Computed values

DD-r²SCANH run on Li3MoO3F3 (R3), pressure: 4.5 GPa finished: calculated energy band gap = 7.5 eV
DFT (LDA) run on RbMgBi (P4/nmm), (110)-plane biaxial strain: -1.5% finished: calculated energy band gap = 0.5 eV
DFT-PBEsol run on CaMgC3 (Pmn21) finished: static k value = 13
r²SCAN+D3(BJ) run on SbAlO3 (R3m) finished: V/N = 11 Å3/atom
DFT-PBEsol run on KLaSnF6 (P3) finished: C13 = 34.40 GPa, C33 = 103.9 GPa, C44 = 23.94 GPa, polycrystalline Poisson's ratio ν (Hill average) = 0.321, longitudinal acoustic velocity (polycrystalline average) = 4.032 km/s, transverse elastic wave velocity in the polycrystal = 2.072 km/s
HSE06+D3 run on Hg2Te2SeS3 (Cm) finished: highest zone-center phonon frequency of the computed cell = 352.1 1/cm
HSE03 run on RhNiAl2 (Cmmm) (remark: doubtful: it relaxed to a cell whose proportions differ from the given one's by over 8%) finished: D(E) averaged from about 0.2 eV below to about 0.2 eV above EF = 0.306 states/eV per atom, average Fermi velocity = 7.506 10⁵ m/s
DFT (LDA) run on Ca2Pd3Ga (R-3m) finished: V/N = 18 Å3/atom